Stillinger-Weber (force field) gives CdHg₃STe₃ (Amm2, #38) (-0.8% biaxial strain in the (001) plane) an energy relative to the unstrained cell of 0.675 meV/atom and a mean in-plane stress, positive in tension of -0.445 GPa. PET-OMat-S (machine-learned potential) predicts that TiSi₂C₃ (P3m1, #156) (-3% uniaxial strain along [0001]) has an energy relative to the unstrained cell of 12.20 meV/atom and a uniaxial stress, positive in tension of -11.24 GPa. mBEEF predicts that PbTi2SnO6 (Amm2) (+3.6% biaxial strain in the (001) plane) (remark: doubtful: it relaxed to a cell whose proportions differ from the given one's by over 8%) has an energy relative to the unstrained cell of 20.27 meV/atom and a mean in-plane stress, positive in tension of 6.371 GPa. EAM (force field) gives NiAu₄Ag (P4/mmm, #123) (+4.5% shear strain between [100] and [001]) an energy relative to the unstrained cell of 5.128 meV/atom and a shear stress of 2.284 GPa. PET-OMAD-S (machine-learned potential) gives Ir₂CuAl₄ (R3̄m, #166) (+0.75% shear strain between [1-100] and [11-20]) an energy relative to the unstrained cell of 0.176 meV/atom and a shear stress of 0.519 GPa. DFT (r2SCAN) predicts that SnGeO₄ (I4̄m2, #119) (-2.4% biaxial strain in the (001) plane, other dimensions held) has an energy relative to the unstrained cell of 20.84 meV/atom and a mean in-plane stress, positive in tension of -11.73 GPa. DFT (PBEsol) gives hexagonal zinc telluride (P6₃mc, #186) (+1.5% uniaxial strain along [11-20]) an energy relative to the unstrained cell of 1.150 meV/atom and a uniaxial stress, positive in tension of 0.948 GPa. PET-MAD-S 1.6 (machine-learned potential) gives Ba₂Cu₂STeSe (Cm, #8) (-1% biaxial strain in the (001) plane) an energy relative to the unstrained cell of 1.072 meV/atom and a mean in-plane stress, positive in tension of -0.673 GPa. DFT (r2SCAN) predicts that ZnSe (zinc monoselenide) (+2% biaxial strain in the (110) plane) has an energy relative to the unstrained cell of 6.633 meV/atom and a mean in-plane stress, positive in tension of 2.383 GPa. AM05 gives Li₂GeSe₂Te (Imm2, #44) (+3% biaxial strain in the (001) plane) an energy relative to the unstrained cell of 5.245 meV/atom and a mean in-plane stress, positive in tension of 1.099 GPa. PET-OMAD-S (machine-learned potential) gives rock-salt InN (Fm-3m) (+0.5% uniaxial strain along [111]) an energy relative to the unstrained cell of 0.285 meV/atom and a uniaxial stress, positive in tension of 1.462 GPa. MACE-MPA-0+D3(BJ) (machine-learned potential) gives In2AlBAs4 (Amm2) (+1.5% biaxial strain in the (001) plane) an energy relative to the unstrained cell of 2.342 meV/atom and a mean in-plane stress, positive in tension of 1.096 GPa. DFT (PBEsol) predicts that TiGeO4 (I-4m2) (-2% biaxial strain in the (001) plane) has an energy relative to the unstrained cell of 8.459 meV/atom and a mean in-plane stress, positive in tension of -6.101 GPa. DFT (PBEsol) predicts that Cs₂LiInCl₆ (P3̄m1, #164) (+1.5% uniaxial strain along [1-100], other dimensions held) has an energy relative to the unstrained cell of 0.513 meV/atom and a uniaxial stress, positive in tension of 0.379 GPa. DFT (PBEsol) predicts that stishovite (silicon(IV) oxide) (P4₂/mnm, #136) (-3% uniaxial strain along [100]) has an energy relative to the unstrained cell of 7.267 meV/atom and a uniaxial stress, positive in tension of -9.912 GPa. DFT (r2SCAN) predicts that gamma-P3N5 (Imm2) (-1% uniaxial strain along [100]) has an energy relative to the unstrained cell of 2.722 meV/atom and a uniaxial stress, positive in tension of -9.242 GPa. DFT (PBEsol) gives CdZn₂SeTe₂ (P2, #3) (-1.2% uniaxial strain along [010]) an energy relative to the unstrained cell of 0.680 meV/atom and a uniaxial stress, positive in tension of -0.718 GPa. r2SCAN+D3(BJ) predicts that Hf₂S₃Se (Pm, #6) (-2.25% biaxial strain in the (100) plane) has an energy relative to the unstrained cell of 12.90 meV/atom and a mean in-plane stress, positive in tension of -4.121 GPa. r2SCAN+D3(BJ) gives NaO₂Cl (C2/c, #15) (+0.5% uniaxial strain along [001]) an energy relative to the unstrained cell of 0.063 meV/atom and a uniaxial stress, positive in tension of 0.284 GPa. r2SCAN+rVV10 gives TaGaSeCl4 (C2) (-1% uniaxial strain along [100]) an energy relative to the unstrained cell of 0.180 meV/atom and a uniaxial stress, positive in tension of -0.221 GPa. PET-MAD-S 1.6 (machine-learned potential) gives ScIn2N3 (P3m1) (+2% biaxial strain in the (0001) plane) an energy relative to the unstrained cell of 9.998 meV/atom and a mean in-plane stress, positive in tension of 5.119 GPa. rVV10 predicts that ZnBiI (Cmcm, #63) (+0.8% uniaxial strain along [001]) has an energy relative to the unstrained cell of 0.221 meV/atom and a uniaxial stress, positive in tension of 0.241 GPa. PET-OMat-S+D3(BJ) (machine-learned potential) predicts that Al2S2IBr (Cm) (+1.2% shear strain between [010] and [100]) has an energy relative to the unstrained cell of 0.117 meV/atom and a shear stress of 0.110 GPa. Stillinger-Weber (force field) gives Cd₂Hg₂ZnSe₅ (Cm, #8) (-1.5% biaxial strain in the (001) plane) an energy relative to the unstrained cell of 3.497 meV/atom and a mean in-plane stress, positive in tension of -1.409 GPa. GFN1-xTB (tight binding) predicts that InP (indium monophosphide) (+1% biaxial strain in the (110) plane) has an energy relative to the unstrained cell of 1.833 meV/atom and a mean in-plane stress, positive in tension of 1.110 GPa. rev-vdW-DF2 gives orthorhombic SiS2 (Ibam) (-0.75% uniaxial strain along [010]) an energy relative to the unstrained cell of 0.043 meV/atom and a uniaxial stress, positive in tension of -0.036 GPa. DFT (LDA) gives V₂MoO₈ (Cmm2, #35) (+2% biaxial strain in the (001) plane) an energy relative to the unstrained cell of 12.59 meV/atom and a mean in-plane stress, positive in tension of 8.293 GPa. BEEF-vdW predicts that La2NbAsO8 (I-4m2) (+2% biaxial strain in the (100) plane) has an energy relative to the unstrained cell of 8.635 meV/atom and a mean in-plane stress, positive in tension of 4.279 GPa. PET-OMAD-S+D3(BJ) (machine-learned potential) gives Bi₂SiO₅ (bismuth metasilicate) (Cmc2₁, #36) (-3% uniaxial strain along [100]) an energy relative to the unstrained cell of 3.567 meV/atom and a uniaxial stress, positive in tension of -2.667 GPa. MEAM (force field) gives Ir (iridium) (-0.8% uniaxial strain along [110]) an energy relative to the unstrained cell of 1.704 meV/atom and a uniaxial stress, positive in tension of -4.882 GPa. PBEsol+D3 gives Li2TlGaTe4 (I-4) (+2% uniaxial strain along [001]) an energy relative to the unstrained cell of 0.766 meV/atom and a uniaxial stress, positive in tension of 0.415 GPa. MACE-MPA-0 (machine-learned potential) predicts that Sn₂GeSe₃ (P3m1, #156) (-1.6% biaxial strain in the (11-20) plane) (remark: doubtful) has an energy relative to the unstrained cell of 3.574 meV/atom and a mean in-plane stress, positive in tension of -1.402 GPa.